Computed values

We ran DFT (r2SCAN) on a Ge dopant on a C site (site 3 of 8) in 24R-SiC (space group R3m) (Ge doping level: 12.5%) and found that its lattice parameter a is 3.098 Å, its c-axis length is 64.79 Å, its avg. dopant–NN distance (4 neighbors) is 2.406 Å and its change in cell volume per atom is 8.539 %.
We ran hybrid DFT (HSE06) on CsZnInCl6 (space group P312) and found that its lattice parameter a is 6.537 Å, its c-axis length is 7.879 Å, its calculated density is 2.994 g/cm^3, its average nearest-neighbor distance ⟨d_NN⟩ is 2.602 Å and its minimum nearest-neighbour distance is 2.484 Å.
When a Ge dopant on a Bi site in BiNiF6 (space group R-3) (1 out of 4) is calculated with DFT (r2SCAN), the lattice parameter a is 5.133 Å, the c-axis length is 14.24 Å, the avg. dopant–NN distance (6 neighbors) is 1.820 Å and the change in cell volume per atom is -6.521 %.
We ran DFT (r2SCAN) on a Pt dopant on a Ru site in TaRuRhNi (space group Pmmm) (1 out of 8) and found that its lattice parameter a is 3.677 Å, its unit-cell edge length b is 3.836 Å, its c-axis length is 3.898 Å, its avg. dopant–NN distance (12 neighbors) is 2.710 Å and its change in cell volume per atom is 0.369 %.
We ran hybrid DFT (HSE06) on ordered Cs0.8K0.2H (space group R-3m) and found that its lattice parameter a is 4.418 Å, its c-axis length is 54.48 Å, its calculated density is 3.114 g/cm^3, its average nearest-neighbor distance ⟨d_NN⟩ is 3.112 Å and its minimum nearest-neighbour distance is 2.985 Å.
We ran DFT (PBEsol) on a (10-10) surface slab of Mn3Ga (thickness t ≈ 9 Å) (remark: not the ground state; doubtful) and found that its lattice parameter a is 4.085 Å and its unit-cell edge length b is 5.063 Å.
When a Re dopant on a Ta site in Ba3SrTa2O9 (space group P-3m1) (1 out of 4) is calculated with DFT (r2SCAN), the lattice parameter a is 5.950 Å, the c-axis length is 7.524 Å, the avg. dopant–NN distance (6 neighbors) is 1.982 Å and the change in cell volume per atom is -1.022 %.
We ran DFT (r2SCAN) on InGa4Al2As7 (space group R3m) and found that its lattice parameter a is 4.052 Å and its c-axis length is 69.65 Å.
When Sr2MgBi2 (space group Cmc21) is calculated with DFT (r2SCAN), the lattice parameter a is 4.870 Å, the unit-cell edge length b is 18.20 Å, the c-axis length is 8.106 Å, the calculated density is 5.707 g/cm^3, the average nearest-neighbor distance ⟨d_NN⟩ is 3.116 Å and the average distance from Bi to its 2 nearest neighbors is 2.986 Å.
When Hf2NbTe2 (space group I4/mmm) is calculated with r2SCAN+D3(BJ), the lattice parameter a is 3.636 Å, the c-axis length is 17.97 Å, the calculated density is 9.857 g/cm^3, the average nearest-neighbor distance ⟨d_NN⟩ is 2.933 Å and the average layer-to-layer distance is 8.986 Å.
When a Ga dopant on an Al site in BaPd2Al (space group R-3m) (1 out of 8) is calculated with DFT (r2SCAN), the lattice parameter a is 4.392 Å, the c-axis length is 17.07 Å, the avg. dopant–NN distance (6 neighbors) is 2.596 Å and the change in cell volume per atom is -0.054 %.
When Sb substituting for Te in tetradymite (Bi2Te2S) (space group R-3m) (1 in 14) is calculated with r2SCAN+D3(BJ), the lattice parameter a is 4.253 Å, the c-axis length is 30.13 Å, the avg. dopant–NN distance (3 neighbors) is 2.979 Å and the change in cell volume per atom is -1.201 %.
We ran DFT (r2SCAN) on Ti3MoSi4 (space group Cmc21) and found that its lattice parameter a is 7.325 Å, its unit-cell edge length b is 9.890 Å and its c-axis length is 6.395 Å.
We ran DFT (r2SCAN) on a W dopant on a Ti site in TiFe3C (space group Pm-3m) (1 out of 8) and found that its lattice parameter a is 3.715 Å, its avg. dopant–NN distance (12 neighbors) is 2.587 Å and its change in cell volume per atom is 0.071 %.
When a Zn dopant on a Cu site (6-fold site) in ScCu5 (space group P6/mmm) (1 out of 30) is calculated with DFT (r2SCAN), the lattice parameter a is 4.857 Å, the c-axis length is 4.035 Å, the avg. dopant–NN distance (6 neighbors) is 2.474 Å and the change in cell volume per atom is 0.525 %.
We ran hybrid DFT (HSE06) on KTl2Br3 (space group C2/m) and found that its lattice parameter a is 8.231 Å, its unit-cell edge length b is 14.30 Å and its c-axis length is 4.756 Å.